Computed values

PBE predicts that ordered Ba0.5Sr0.5Ir2 (space group F-43m, cubic) has a magnetic moment per atom of 0.00 Bohr magnetons per atom.
r2SCAN predicts that Ac2SnTe (space group R-3m, rhombohedral) has a magnetic moment per atom of 0.00 Bohr magnetons per atom.
r2SCAN gives SrCdGeS4 (space group I-4) a magnetic moment per atom of 0.00 Bohr magnetons per atom.
r²SCAN+rVV10 predicts that PbBiTcO7 (space group P-3, trigonal) has a magnetic moment per atom of 0.00 Bohr magnetons per atom.
PBE gives SrCaPt (space group F-43m, cubic) a magnetic moment per atom of 0.00 Bohr magnetons per atom.
r2SCAN gives Rh2O3 (space group Pbcn) a magnetic moment per atom of 0.00 Bohr magnetons per atom.
r2SCAN predicts that SrZrN2 (space group R-3m, rhombohedral) has a magnetic moment per atom of 0.00 Bohr magnetons per atom.
r2SCAN gives RuSb2Te (space group P-1) a magnetic moment per atom of 0.00 Bohr magnetons per atom.
r²SCAN+rVV10 gives Mg4AsCl5 (space group Cmmm, orthorhombic) a magnetic moment per atom of 0.00 Bohr magnetons per atom.
r²SCAN+rVV10 predicts that AcAuH2 (space group Fm-3m, cubic) has a magnetic moment per atom of 0.00 Bohr magnetons per atom.
r2SCAN gives BaHF (space group Pnma, orthorhombic) a magnetic moment per atom of 0.00 Bohr magnetons per atom.
r²SCAN+D4 gives HgCd2Cl6 (space group P-1, triclinic) a magnetic moment per atom of 0.00 Bohr magnetons per atom.
r2SCAN gives HeTi4Al4 (space group I4/mmm, tetragonal) a magnetic moment per atom of 0.00 Bohr magnetons per atom.
vdW-DF-cx gives Na2PdCl6 (space group P-31m) a magnetic moment per atom of 0.00 Bohr magnetons per atom.
r²SCAN+rVV10 predicts that SrSbF5 (space group Pbcm, orthorhombic) has a magnetic moment per atom of 0.00 Bohr magnetons per atom.
r2SCAN gives ZrReP (space group P-62m, hexagonal) a magnetic moment per atom of 0.00 Bohr magnetons per atom.
PBE gives Pt2BeB2 (space group I4/mmm) a magnetic moment per atom of 0.00 Bohr magnetons per atom.
r2SCAN predicts that HfNF (space group Fddd, orthorhombic) has a magnetic moment per atom of 0.00 Bohr magnetons per atom.
r²SCAN+rVV10 gives TlSbO3 (space group P-31c, trigonal) a magnetic moment per atom of 0.00 Bohr magnetons per atom.
r2SCAN predicts that Ni3Ga3Ge4 (space group Im-3m, cubic) has a magnetic moment per atom of 0.00 Bohr magnetons per atom.
PBEsol gives Ge9As (space group P3m1) a magnetic moment per atom of 0.00 Bohr magnetons per atom.
r2SCAN predicts that BaHo2NiO5 (space group P4/mbm) (remark: 4f moments left out) has a magnetic moment per atom of 0.00 Bohr magnetons per atom.
r2SCAN gives GdNiBC (space group P4/nmm, tetragonal) (remark: the magnetic order is undecided) a magnetic moment per atom of 1.76 Bohr magnetons per atom.
r²SCAN+rVV10 gives InPS4 (space group C2/m, monoclinic) a magnetic moment per atom of 0.00 Bohr magnetons per atom.
r2SCAN predicts that half-Heusler TbNiBi (remark: 4f moments left out) has a magnetic moment per atom of 0.00 Bohr magnetons per atom.
r²SCAN+rVV10 gives K3Cu3Sb2 (space group R-3m, rhombohedral) a magnetic moment per atom of 0.00 Bohr magnetons per atom.
r2SCAN gives KNaMoO4 (space group Cmcm, orthorhombic) a magnetic moment per atom of 0.00 Bohr magnetons per atom.
r2SCAN predicts that KSr5TaO8 (space group I4mm, tetragonal) has a magnetic moment per atom of 0.00 Bohr magnetons per atom.
r2SCAN gives BaCuBi (space group P63/mmc, hexagonal) a magnetic moment per atom of 0.00 Bohr magnetons per atom.
r2SCAN gives LaIr2As2 (space group P4/nmm, tetragonal) a magnetic moment per atom of 0.00 Bohr magnetons per atom.
PBE gives CaBi2 (space group Cmcm, orthorhombic) a magnetic moment per atom of 0.00 Bohr magnetons per atom.
r2SCAN predicts that Nd4Ni2PbSb3 (space group Cmm2, orthorhombic) (remark: 4f moments left out) has a magnetic moment per atom of 0.00 Bohr magnetons per atom.